* VPt2S4Te2 in C2/m, sheet, 1 layer: HSE06+D3(BJ) (remark: doubtful) density of states within about 0.2 eV of the Fermi level 0.121 states/eV per atom, spin polarisation near the Fermi level 76.78 %, largest spin moment on one atom 1.464 μB
* Mo4Rh2AlNi in P4/mmm: r2SCAN volume 14 Å³/atom
* WTiSiC3 in P3m1, (11-20) surface, 7.9 Å film: HSE06 (remark: doubtful: it includes the strain energy of another functional's geometry) surface energy 2.0 J/m2
* cubic double perovskite Ba₂ZnReO₆, neutral vacancy on the O sublattice (VO), 40-atom cell, from the pure elements: PBEsol formation energy 5.0 eV
* Al5 As1 P3 Sb1 in No. 160, (11-20) face, 6.0 Å film: r2SCAN ionization potential 5.3 eV
* AuInSn in F-43m, (110) surface, 7.0 Å film: PBEsol surface energy 0.7 J/m2
* SrScPt2Zn in I-4m2, (100) surface, 6.3 Å film: r2SCAN+SOC (remark: doubtful: it includes the strain energy of another functional's geometry) surface energy 1.2 J/m2
* Cs1 I1 O6 Ti1 in No. 149: r2SCANh calculated widest gap near the Fermi level 3.411 eV, calculated gap between filled and empty levels 3.411 eV